Calculated properties

In-doped wurtzite GaN with In on 8.33% of cation sites, (0001) film at -2% biaxial strain, one quasi-random Ga44In4N48 cell
functional: r²SCAN+rVV10
remark: not checked against measurements
thickness-extensional coupling factor squared, k_t²: 1.0 %

4H-SiC, zinc substituting for silicon, 4H polytype, charge -1, spin 1/2, on the hexagonal site of Si, about Cs symmetry, nucleus: Si with 4 C at 1.86 to 1.90 Å, 1.86 Å from the atom with the most spin, mean of 2 alike
functional: DD-PBE0 on HSE06 geometries
net spin within the atom's Voronoi cell: 0.006 electrons

amorphous Si3N4 with 4.3 NH2 and 4.3 NH per nm², F atom (bonded to Si of the surface; accepting an H bond from F) of reacted NF3 (split into N2 (with N from the slab, with no bond to the surface), 2 × F (on Si) and HF (with H from the slab, with no bond to the surface)), coverage 0.86 per nm²
functional: HSE06 ΔSCF on r²SCAN+rVV10 geometries
remark: its lab check passed, but had no case like this; one small patch, and a learned potential made the glass; the surface is metastable, as it has a lower form; other products may be lower
F 1s XPS binding energy referred to the vacuum level of the surface before adsorption and calibrated to a single measured peak: 688.98 eV

O-deficient site (V_O) with added H close to the a-HfO2/a-In2O3 interface, 1.3 Å into the amorphous In2O3 from interface 1
functional: r²SCAN
remark: one site in one model; a nearby site is lower; a lower state of another sort isn't counted; a lower structure may be missing; the passivant doesn't stay bonded at the defect; its depth differs with its charge; not checked against measurements
H dissociation energy to interstitial H 4.9 Å into a-In2O3, EF at the VBM of a-In2O3: -0.48 eV
binding energy (positive if bound) relative to interstitial H 4.9 Å into the amorphous In2O3, Fermi level at mid-gap of amorphous In2O3: -0.48 eV
Eb(H) referenced to H interstitial 4.9 Å inside a-In2O3, bound > 0, EF = EC of a-In2O3: -0.48 eV

surface reaction Mo(HCl)(NH)Cl3(ads) → Mo(NH)Cl3(ads) + HCl(ads) on Mo/N-terminated β-Mo2N(001)
functional: r²SCAN+rVV10//rev-vdW-DF2
remark: the same calculation in rev-vdW-DF2 missed its lab check; only an estimate, as no saddle converged
activation barrier relative to the adsorbed reactant: 0.46 eV

Au2Be (No. 139), r2SCAN structure
functional: r²SCAN + Boltzmann transport with a constant relaxation time
remark: this method missed its lab check on Hall coefficients for a constant mean free path; the mean Hall coefficient's sign depends on the scattering that is assumed
ordinary RH (B ∥ a, B → 0, 295 K): -0.499 ×10⁻¹⁰ m³/C
initial slope dρ_H/dB of the ordinary Hall resistivity at 295 K for B ∥ c (negative if electron-like): -0.019 ×10⁻¹⁰ m³/C
low-field ordinary Hall constant at 295 K, averaged over field directions (positive if hole-like): -0.339 ×10⁻¹⁰ m³/C

Zr-N scission by HCl at an oxidized Zr nitride surface (aqueous, cluster model Zr(OH)3-NHZr(OH)3), 3 further explicit waters, etchant at 1 mol/L, its parts already together, a path on which the metal first binds the new group
functional: ωB97M-V/SMD//B3LYP-D4
remark: this method missed its lab check; includes the metal's uptake of water; the metal may hold too few waters; forms with a further bridge, which can be much lower, were left out
electronic energy of the pre-reaction complex with respect to the separated reactants: -244.7 kJ/mol
electronic energy of the first saddle point (Zr–Cl bond formation) measured from the separated reactants: -215.7 kJ/mol
electronic energy of the intermediate (bond intact, new non-water ligand on the metal) relative to separated reactants: -252.3 kJ/mol
ΔEel(separated reactants → product complex): -290.4 kJ/mol

diamond cubic Si, interstitial manganese, charge 0, spin 3/2, about C3v symmetry, nucleus: Si with 4 Si at 2.32 to 2.38 Å and 1 Mn at 2.48 Å, 2.48 Å from the atom with the most spin
functional: r²SCAN on HSE06 geometries
remark: the isotropic part lacks core polarization
isotropic hyperfine constant a(²⁹Si): 2.23 MHz
anisotropic ²⁹Si hyperfine constant b (A∥ = a + 2b): 1.53 MHz

monoclinic HfO2 (P21/c), H on O's site, threefold O site, charge -1, H relaxed off the site, no free-carrier scattering, 1e20 defects/cm³
functional: HSE06 (partly with r²SCAN force constants) + T-matrix and Boltzmann transport
remark: the same calculation in r2SCAN missed its lab check on dopants that give free carriers; the defect's scattering is probably a little low; the change in the bonds probably reaches beyond the atoms calculated; the host's anharmonic force constants fit less well than usual; rough, as an atom is too loosely held to be harmonic
average phonon-defect scattering rate at 1.5 THz due to force-constant changes only: 17 ns⁻¹
average phonon-defect scattering rate at 2 THz due to force-constant changes only: 100 ns⁻¹
average phonon-defect scattering rate at 3 THz due to force-constant changes only: 79 ns⁻¹
average phonon-defect scattering rate at 4 THz due to force-constant changes only: 73 ns⁻¹
average phonon-defect scattering rate at 6 THz due to force-constant changes only: 84 ns⁻¹
average phonon-defect scattering rate at 8 THz due to force-constant changes only: 100 ns⁻¹

InMe3 adsorbed on a free monolayer of h-BN, coverage 0.74 per nm², intact
functional: r²SCAN+rVV10
closest nonbonded contact between adsorbate In and surface N: 2.93 Å

(Nd, F)-codoped TiO2 in the α-PbO2 structure (1 Nd_Ti + 1 F_O in 8 f.u.), lowest arrangement found, stress-free
functional: LDA
remark: the same calculation in r2SCAN+rVV10 missed its lab check; the rutile cell is partly reconstructed; the α-PbO2-type cell is partly reconstructed; these methods wrongly put other TiO2 phases below rutile; the α-PbO2-type cell's phonons weren't tested
total energy with respect to the rutile phase: -83.6 meV per formula unit

In-Ga-Zn oxide (amorphous, 1:1:2 metal atomic ratio), O atom (neighbours Ga at 1.85 Å (which has 3 O), Zn at 2.00 Å (4 O), Zn at 2.12 Å (5 O), In at 2.26 Å (6 O); 3.03 Å from the defect) at an O vacancy (charge +1; the missing O was bonded to 2 In, 1 Ga and 1 Zn; nearest metals Ga at 1.9 Å, In at 2.1 Å, Zn at 2.5 Å, In at 2.7 Å and Ga at 3.0 Å)
functional: HSE06 on r²SCAN geometries
remark: a learned potential made the glass; this form is never the stable one in HSE06
integrated s spin density within the atom's PAW sphere: 0.005 electrons
p spin population ρp inside the atom's PAW sphere: 0.039 electrons

Si–C cleavage reaction of Si(OH)3-CH2SiH3 (a cluster modeling SiC or SiCO) with HF in water, 4 further explicit waters, etchant at 1 mol/L, dissociative path
functional: ωB97M-V/SMD//B3LYP-D4
remark: this method missed its lab check
electronic energy of the pre-reaction complex with respect to the separated reactants: -44.7 kJ/mol
electronic energy of the first transition state relative to the separated reactants (Si-C breaks and 2 H transfers): 106.0 kJ/mol
electronic energy of the intermediate relative to the separated reactants (with the bond broken and nothing in its place): 72.2 kJ/mol
electronic energy of the second transition state relative to the separated reactants (Si-F forms and 2 H transfers): 82.6 kJ/mol
ΔEel(separated reactants → product complex): -142.4 kJ/mol

TiAl3 (I4/mmm), C trapped at a vacancy of Al, the lowest of the inequivalent Al sites, C next to 2 Ti and 3 Al, including the vacancy's formation, C taken from diamond, removed Al referred to the pure element
functional: r²SCAN
remark: not checked against measurements
solution energy E_sol excluding zero-point energy: 2.37 eV

gas-phase reaction BCl2(OMe) → BHCl2 + HCHO
functional: ωB97M-V//PBE0-D3(BJ)
remark: not checked against measurements
enthalpy change of the reaction at 298 K: 224.5 kJ/mol
Gibbs free energy of reaction at 298 K and 1 bar: 179 kJ/mol
Gibbs free energy of reaction at 500 K and 1 bar: 147 kJ/mol
Gibbs free energy of reaction at 700 K and 1 bar: 116 kJ/mol

isolated neutral B–Xe diatomic system, lowest electronic state found, spin-unrestricted
functional: scalar-relativistic LDA
remark: unlike r2SCAN's
number of excess majority-spin electrons at a distance of 0.15 Å: 1
number of excess majority-spin electrons at a distance of 0.35 Å: 1
number of excess majority-spin electrons at a distance of 1.1 Å: 1
number of excess majority-spin electrons at a distance of 1.2 Å: 1
number of excess majority-spin electrons at a distance of 1.3 Å: 1
number of excess majority-spin electrons at a distance of 1.4 Å: 1

NiAl (Pm-3m), Mn on Ni's site
functional: r²SCAN
partial charge on manganese from Bader analysis: -0.75 e
Mn magnetic moment: 3.21 μB
defect relaxation volume: 4.9 Å^3
nearest Mn–Al separation: 2.55 Å
nearest Mn–Ni separation: 2.82 Å

bare TiN(100), surface N atom (bonded to 5 Ti, and to Hf of the adsorbate; level with the adsorbate-free surface's top heavy atom) beside the adsorbed product of the step HfCl3* → HfCl2* + Cl* (earlier: HfCl4 dissociates at its bond to Cl), coverage 0.86 per nm²
functional: r²SCAN ΔSCF on r²SCAN+rVV10 geometries
remark: its lab check passed, but had no case like this; the product may have lower forms
binding energy Eb of the nitrogen 1s level with respect to the Fermi energy after calibration to one experimental line: 397.40 eV
N 1s CLS relative to the substrate component: 0.18 eV
N 1s core-level shift excluding final-state screening, relative to the same line of the substrate: 0.03 eV
screening component of the substrate-referenced nitrogen 1s binding-energy shift: 0.15 eV

the aqueous cleavage of the In-O bond of In(OH)2(H2O)-OIn(OH)2(H2O) (a cluster model of In2O3) by H3PO4, 3 further explicit waters, etchant at 1 mol/L, an alternative to the lowest path found, a path on which the metal first binds the new group
functional: ωB97M-V/C-PCM//B3LYP-D4
remark: this method missed its lab check; the metal has fewer neighbors than in many solids, so may react far more easily than its film; the metal may hold too few waters; ωB97M-V's barriers on metals are below measured ones; forms with a further bridge, which can be much lower, were left out
overall free-energy barrier ΔG‡ (25 °C, largest climb from the reactants or any earlier minimum): 46.4 kJ/mol

isolated neutral O–Pb diatomic system, lowest electronic state found, relative to the separate atoms
functional: scalar-relativistic LDA
remark: not checked against measurements
interaction energy at a separation of 0.2 Å: 10287.1 eV
interaction energy at a separation of 0.25 Å: 6393.0 eV
interaction energy at a separation of 0.3 Å: 4135.3 eV
interaction energy at a separation of 0.35 Å: 2789.5 eV
interaction energy at a separation of 0.4 Å: 1956.5 eV
interaction energy at a separation of 0.45 Å: 1411.1 eV

amorphous In-Ga-Zn oxide (In:Ga:Zn = 1:2:1), O atom (bonded to 2 In and 1 Ga; 3.80 Å from the defect) at an O vacancy holding one H (charge -1; as H on metal; the missing O was bonded to 1 In, 2 Ga and 1 Zn; nearest metals Ga at 1.8 Å, In at 2.0 Å, In at 2.2 Å, Zn at 2.5 Å and In at 3.2 Å)
functional: HSE06 on r²SCAN geometries
remark: such values missed their lab check; a learned potential made the glass; the structure isn't a minimum in HSE06; metals trap two of the electrons, and in HSE06 such forms are almost never as stable as charge +1
¹⁷O quadrupole coupling constant (C_Q): 4.41 MHz

an O vacancy with 2 N in place of 2 O beside it near the interface of amorphous Al2O3 on amorphous InGa3Zn2O8, 0.3 Å into the amorphous InGa3Zn2O8 from interface 1
functional: HISS
remark: one site in one model; a metastable level in HSE06; includes a wider rearrangement of the stack; the same calculation in HSE06 missed its lab check
ε(+3/+2) − E_VBM, a-InGa3Zn2O8: 3.34 eV
ε(+2/+1) − E_VBM, a-InGa3Zn2O8: 2.08 eV

SiH4 adsorbed on Si-terminated C54-TiSi2(111) precovered with 7.3 Cl per nm², 1.36 nm² cell
functional: rev-vdW-DF2
remark: the surface itself rearranges; the layer rearranges into a lower form than its reference; may include a further rebuilding of the surface
q_Bader(ads): 0.00 e
adsorption-induced work function change: -0.05 eV
highest unscaled harmonic adsorbate frequency ω_max: 2186 cm⁻¹

α-cristobalite SiO2(101) with 4.9 single silanols per nm², Si atom (in C2H8NSi; bonded to 2 H and N, and to O of the surface) of the adsorbed product of the step O-SiH2(NEt2)* → O-SiH2(NHEt)* + CH2=CH2 (earlier: SiH2(NEt2)2 binds at O-H and loses NEt2 as HNEt2), coverage 0.61 per nm²
functional: PBEsol ΔSCF on r²SCAN+rVV10 geometries
remark: not checked against measurements; the product may have lower forms
core-level Si 2p3/2 binding-energy shift (relative to Si bonded to 2 H and 2 N in gaseous SiH2(NEt2)2): 1.32 eV

MgO(100) (clean surface), surface O atom (bonded to 4 Mg, and to Si of the adsorbate; 0.5 Å above the adsorbate-free surface's top heavy atom) beside intact adsorbed SiCl4, coverage 0.71 per nm²
functional: r²SCAN on r²SCAN+rVV10 geometries
remark: a bond of the surface opens
Bader atomic charge q(O) in the electronic ground state: -1.67 e
O Bader charge (core-hole state, incl. hole charge): -0.97 e

vapor-phase conversion of CuCl into CuH(SiHCl2)Cl via SiH2Cl2 oxidative addition
functional: transition-state theory with Eckart tunneling on ωB97M-V//ωB97X-D3(BJ)
remark: this method missed its lab check on rates; part of the path wasn't followed, so the barrier may be higher; needs a change of spin, so may be far slower; may be far slower at low pressure; a path in another spin may be far faster
log10(k∞/cm³ molecule⁻¹ s⁻¹) at 100 °C on the triplet surface: -50.9
log10(k∞/cm³ molecule⁻¹ s⁻¹) at 200 °C on the triplet surface: -43.0
log10(k∞/cm³ molecule⁻¹ s⁻¹) at 300 °C on the triplet surface: -37.8
log10(k∞/cm³ molecule⁻¹ s⁻¹) at 400 °C on the triplet surface: -34.1

bare Cu2O(111), ordered monolayer of the thiol C8H18S (R-SH → RS* + H*, R = octyl, H* on a surface anion), 3.23 molecules per nm², 1 per cell
functional: rev-vdW-DF2
remark: this kind of calculation missed its lab check; such tilts were far too large; a non-stoichiometric surface may be more stable; includes a rearrangement of the surface
chain tilt angle from the surface normal: 50 °

gaseous WSF4⁺, doublet, cation of: tetrafluorosulfidotungsten
functional: ωB97X-D3(BJ)
largest F–W–S bond angle: 116 °

isolated Cu adatom at an W-alloyed A-type step edge on Cu(111) (W in alternate edge sites)
functional: transition-state theory on PBEsol
remark: the same calculation in r2SCAN+rVV10 missed its lab check on barriers; the added element's arrangement is assumed; the prefactor is assumed, and may be tenfold off
step-edge exchange rate per path for adatom descent at 25 °C: 1.2e+10 s⁻¹
step-edge exchange rate per path for adatom descent at 100 °C: 3.5e+10 s⁻¹

a-InZnO (In:Zn = 1:1), O atom (bonded to 4 Zn; 3.46 Å from the defect) at interstitial H (charge -1; as a hydroxyl; nearest metals Zn at 2.7 Å, In at 2.7 Å, In at 2.8 Å, Zn at 2.8 Å and In at 3.0 Å)
functional: r²SCAN
remark: such values missed their lab check; a learned potential made the glass; it may ionize in a larger cell; metals trap two of the electrons, and in HSE06 such forms are almost never as stable as charge +1; includes a lasting rearrangement of the glass
¹⁷O quadrupole coupling constant (C_Q): -2.06 MHz
EFG tensor asymmetry: 0.58

bare W(110) surface, adsorbed product of the step SiMe3(NMe2) → SiMe3* + NMe2*, coverage 0.88 per nm²
functional: r²SCAN on r²SCAN+rVV10 geometries
remark: the product may have lower forms
post-adsorption work function φ: 3.65 eV

isolated neutral N–Co diatomic system, lowest electronic state found, the interaction energy over the bare nuclei's repulsion
functional: scalar-relativistic r²SCAN
remark: not checked against measurements; r2SCAN's free Co atom has a configuration that isn't the lowest in CCSD(T)
screening function of the repulsive pair potential at 0.6 Å: 0.0428
screening function of the repulsive pair potential at 0.7 Å: 0.0260
screening function of the repulsive pair potential at 0.8 Å: 0.0160
screening function of the repulsive pair potential at 0.9 Å: 0.00981
screening function of the repulsive pair potential at 1 Å: 0.00567
screening function of the repulsive pair potential at 1.1 Å: 0.00281